With rVV10, we obtain for orthorhombic AlBN$_{2}$ in Pmm2, #25 (remark: doubtful) a harmonic average of the effective mass of holes over crystal directions of 2.058 m_0.
Calculations on trigonal tellurium (+2.4% axial strain in the [1$\bar{1}$00] direction) with DFT-PBEsol yield a lowest Γ-point phonon frequency excluding acoustic modes (imaginary reported as negative) of 79.50 cm⁻¹.
Calculations on ferroelectric lithium niobate in R3c, #161 with SCAN (remark: doubtful) yield a CBM effective mass of 1.11 m_0.
Calculations on rhombohedral ZnPbTe$_{2}$ in R$\bar{3}$m, #166 with PET-OMAD-S (machine-learned potential) yield an elastic constant C$_{44}$ of 21.29 GPa, a Hill-averaged Poisson ratio of 0.339, a polycrystalline longitudinal sound velocity of 3.031 km/s, an aggregate shear-wave velocity V$_{S}$ of 1.495 km/s and a Debye temperature (elastic) of 165.5 K.
With DFT-PBEsol, we obtain for MgGeO2 in P3m1 a computed energy band gap of 0.7 eV.
Calculations on B2 CuZr (biaxially strained by -1.5% in the (001) plane) with DFT-r2SCAN yield an average volume per atom of 17 A^3/atom.
Calculations on Co4Pt3Pd in Pmmm (at 12 GPa) with DFT-PBEsol yield a lattice parameter a of 2.613 Å, a b-axis lattice constant of 5.227 Å, a c-axis lattice parameter of 7.200 Å, a ρ$_{calc}$ of 15.66 g/cm^3, a mean distance to the closest neighbouring atom of 2.578 Å and a smallest first-neighbour distance of cobalt of 2.576 Å.
With DFT-PBE, we obtain for cubic aluminum nitride in F$\bar{4}$3m, #216 (+1.6% biaxial strain in (001), no Poisson relaxation) a strain energy of 7.088 meV per atom and an average in-plane stress (σ$_{xx}$ + σ$_{yy}$)/2 (tensile > 0) of 6.445 GPa.
Calculations on tetragonal NiMnBa$_{2}$O$_{6}$ in P4/mmm, #123 (under uniaxial strain of +1% in the [110] direction, other dimensions fixed) with DFT-PBEsol yield a magnetic moment of 0.4 μB per atom.
Calculations on rhombohedral Al$_{2}$LuLaO$_{6}$ in R32, #155 with DFT-PBEsol (remark: without LO-TO splitting) yield a highest Γ-point phonon frequency of 759 cm⁻¹.
Calculations on orthorhombic Hf$_{3}$ZrO$_{8}$ in C222, #21 with PET-OMat-S+D3(BJ) (machine-learned potential) yield an average volume per atom of 14 A^3/atom.
With PBE+D3(BJ), we obtain for nitratine (sodium nitrate) (+1.5% biaxial strain in (0001), no Poisson relaxation) a computed energy band gap of 2.8 eV.
Calculations on a sheet of NbSe2 (+1% uniaxial strain along a shortest lattice vector) with DFT-PBE yield a lowest Γ-point phonon frequency excluding acoustic modes (imaginary reported as negative) of 140.0 cm⁻¹.
Calculations on a 2D sheet of molybdenum ditelluride (MoTe$_{2}$) with DFT-PBE yield a computed E$_{g}$ (direct) of 1.083 eV.
Calculations on Cd3MnAs2I2 in P3m1 (spins alternating (10-10) planes) with DFT-PBEsol yield a ρ$_{calc}$ of 5.188 g/cm^3 and a mean distance to the closest neighbouring atom of 2.602 Å.
With PET-OMat-S (machine-learned potential), we obtain for hexagonal WSiC$_{2}$ in P6$_{3}$mc, #186 (biaxially strained by -1.5% in the (0001) plane) (remark: without LO-TO splitting) a highest Γ-point phonon frequency of 846 cm⁻¹.